DFT results

* La2CuZrO6 (space group P21/c): r2SCAN+rVV10 volume 13 Å³ per atom